Calculated properties

| compound | symmetry | method | remark | result | measured |
|---|---|---|---|---|---|
| MnCr₂O₄ (manganese(II) chromite) | #227 | r2SCAN+rVV10 | - | largest atomic moment 3.91 μB; magnetisation 0.32 T; lead of parallel spins over the best other order -49 meV per magnetic atom | saturation moment per atom = 0.176 μB |
| NiMnF6 | R-3 | r2SCAN+U | - | largest atomic moment 2.56 μB; magnetisation 0.64 T; lead of parallel spins over the best other order 5 meV per magnetic atom | saturation moment per atom = 0.569 μB (LiSbF6 type, 4.2 K, magnetization vs 1/H) |
| Fe₇Ga₃ intermetallic | #12 | r2SCAN meta-GGA | - | largest atomic moment 2.72 μB; magnetisation 1.67 T; size of the spin polarisation at Fermi level 20 %; lead of parallel spins over the best other order 46 meV per magnetic atom | - |
| lanthanum magnesium aluminum oxide (La₂₄MgAl₇O₄₈) | #8 | HSE06 hybrid DFT | the magnetic order is undecided | largest atomic moment 0.56 μB; magnetisation 0.01 T | - |